Q: What does HSE06-D3(BJ)//r2SCAN+rVV10 give for a neutral Pb atom on Si's site in chlorine-covered silicon (110) surface (1.25 nm² simulation cell) (remark: r2SCAN+rVV10 missed its lab check; includes the strain of a crowded layer)?
A: The segregation energy from the sixth atomic layer to the top atomic layer (negative if favourable) is 0.42 eV, the segregation energy from the sixth atomic layer to the second atomic layer (negative if favourable) is -0.02 eV, the segregation energy from the sixth atomic layer to the third atomic layer (negative if favourable) is -0.04 eV and the segregation energy from the sixth atomic layer to the fourth atomic layer (negative if favourable) is -0.04 eV.